DFT results

The reaction H2S(g) → SH* + H* (dissociative adsorption) at the two atoms of one dimer (bare As and bare As) on clean c(4×4)β-reconstructed AlAs(001) surface (the dimer sits at the centre of its block, 1.28 nm² lateral cell) was studied in r2SCAN+rVV10, where its saddle-point distance R(S···As) of the bond formed in the reaction equals 2.68 Å, its saddle-point distance R(H···As) of the bond formed in the reaction equals 1.58 Å, its TS bond length of the scissile S-H bond equals 2.11 Å and its saddle-point imaginary-mode frequency (lower bound) equals 567 cm^-1.